Within r2SCAN ΔSCF on r2SCAN+rVV10 geometries, a Xe atom (in FXe; bonded to F, and to O of the surface) of reacted XeF2 (split into FXe (on O) and F (on Si)) on dehydrated amorphous SiO2 with strained, exposed Si sites and 1.4 free OH/nm² (coverage 0.69 per nm²) (remark: not checked against measurements; one small patch, and a learned potential made the glass; the surface is metastable, as it has a lower form; other products may be lower) is found to have an initial-state part of the Xe 3d5/2 shift (relative to Xe bonded to 2 F in gaseous XeF2) of -0.01 eV.